DFT results

| compound | space group | functional | result |
|---|---|---|---|
| Bi2CoMnO6 | C2/c | r2SCAN+U | net spin moment 0.60 Bohr magnetons per atom |
| K4GaAl2Si3O12Br | Cc | HSE06 | calculated direct band gap 5.78 eV |